First-principles data

crystal & functional & remark & result \\
\hline
Si24.3Al8.6B6.3O40.1N20.7 glass & r2SCAN meta-GGA & a learned potential made the glass & static dielectric constant 5.99 \\
amorphous Hf51Si29Ta20 oxide & r2SCAN meta-GGA & a learned potential made the glass & static dielectric constant 12.3 \\
indium germanium silicon tin oxide glass (In0.53Ge0.25Si0.13Sn0.09O1.735) & r²SCAN+rVV10 & a learned potential made the glass & density 5.689 g/cm³; Young's modulus 92.4 GPa; mean coordination of the cations 5.10; mean bond length 2.012 Å; formation energy -1.94 eV/atom \\
Al-Mg-P-O glass (cation ratio Al:Mg:P = 78:13:9) & r2SCAN meta-GGA & a learned potential made the glass & static dielectric constant 7.92 \\
tantalum zinc barium hafnium oxide glass (Ta0.72Zn0.13Ba0.08Hf0.07O2.15) & r²SCAN with HSE06's shift & a learned potential made the glass & calculated Tauc gap 4.63 eV; refractive index at 633 nm 2.072 \\
Se-Si glass (29 at.% Si, balance Se) & r²SCAN with HSE06's shift & a learned potential made the glass & refractive index at 1550 nm 2.145 \\
amorphous Ca38B37Si25 oxide & r²SCAN with HSE06's shift & a learned potential made the glass & calculated Tauc gap 6.61 eV; refractive index at 633 nm 1.613 \\
a-In27.6Sn7.5Mg4.3O60.6 & r²SCAN with HSE06's shift & a learned potential made the glass & refractive index at 633 nm 2.093 \\
La20.4Si19.6O40.2N19.8 glass & r2SCAN meta-GGA & a learned potential made the glass & formation energy -2.685 eV/atom \\
Hf19.2Si19.2O30.8N30.8 glass & r²SCAN with HSE06's shift & a learned potential made the glass & calculated Tauc gap 3.75 eV; refractive index at 633 nm 2.153 \\
Si29.3Zr4.8O61.3N4.6 glass & r²SCAN with HSE06's shift & a learned potential made the glass & calculated Tauc gap 5.55 eV; refractive index at 633 nm 1.591 \\
silicon aluminum germanium oxide glass (Si0.52Al0.28Ge0.2O1.86) & r²SCAN+rVV10 & a learned potential made the glass & density 2.676 g/cm³; Young's modulus 68.3 GPa; mean coordination of the cations 4.08; mean bond length 1.692 Å; formation energy -2.73 eV/atom \\
Si22.9Ta10.3O57.5N9.4 glass & r2SCAN meta-GGA & a learned potential made the glass & formation energy -2.593 eV/atom \\
Si24.4Al6.3B5.9Sr5.5O29N29 glass & r²SCAN with HSE06's shift & a learned potential made the glass & calculated Tauc gap 5.00 eV; refractive index at 633 nm 1.791 \\
hafnium niobium lanthanum oxide glass (Hf0.55Nb0.39La0.06O2.165) & r2SCAN meta-GGA & a learned potential made the glass & static dielectric constant 21.4 \\
Ge-Se-Te-Sb glass (28 at.% Se, 19 at.% Te and 8 at.% Sb, balance Ge) & r2SCAN meta-GGA & a learned potential made the glass & static dielectric constant 27.0 \\